Computed values

* Dy2OS2 (P21/c, #14), V_O, in the growth that favours it most: r2SCAN with HSE06 band edges (remark: further charges may be stable) formation energy (charge +2, Fermi level at VBM) -2.83 eV, formation energy (charge +1, Fermi level at VBM) -1.07 eV, formation energy (charge 0, Fermi level at VBM) 1.55 eV
* Al8SbAs7 (F-43m, #216), V_Sb, in the growth that favours it most: r2SCAN with HSE06 band edges (remark: further charges may be stable) formation energy (charge -3, Fermi level at VBM) 7.95 eV
* magnesium phosphide (MgP2) (P43212, #96), N_P, site 8b at 0.02 0.02 0.63, in the growth that favours it most: r2SCAN with HSE06 band edges formation energy (charge 0, Fermi level at VBM) 1.66 eV, formation energy (charge -2, Fermi level at VBM) 6.31 eV
* HgCd3Te4 (P-4m2), interstitial H, in the growth that favours it most: r2SCAN+rVV10 with HSE06 band edges (remark: further charges may be stable) formation energy (charge +1, Fermi level at VBM) 0.94 eV, formation energy (charge -1, Fermi level at VBM) 3.12 eV
* rubidium lithium hafnium sulfide (RbLiHfS3) (Cmcm, #63), Ba_Rb, in the growth that favours it most: r2SCAN with HSE06 band edges (remark: further charges may be stable) formation energy (charge +1, Fermi level at VBM) -1.98 eV, formation energy (charge 0, Fermi level at VBM) 0.52 eV
* Cs2Ba3Cu2Sb2S10 (C2/m, #12), V_Cu, in the growth that favours it most: r2SCAN+rVV10 with HSE06 band edges (remark: further charges may be stable; From another starting structure this defect rearranged the whole cell, so a lower form exists, its energies are upper limits, and its levels may be wrong) formation energy (charge +1, Fermi level at VBM) 0.61 eV, formation energy (charge -1, Fermi level at VBM) 0.97 eV
* Zn5Te4S (Imm2, #44), Te_S, in the growth that favours it most: r2SCAN+rVV10 with HSE06 band edges (remark: Its formation energy is below zero at every Fermi level, so either the crystal takes up this defect in bulk, or a competing phase that would limit it isn't listed) formation energy (charge 0, Fermi level at VBM) -0.24 eV
* CuAu-ordered CuInS2 (P-4m2, #115), In_S, in the growth that favours it most: r2SCAN with HSE06 band edges formation energy (charge +1, Fermi level at VBM) 1.15 eV, formation energy (charge 0, Fermi level at VBM) 2.04 eV, formation energy (charge -1, Fermi level at VBM) 3.29 eV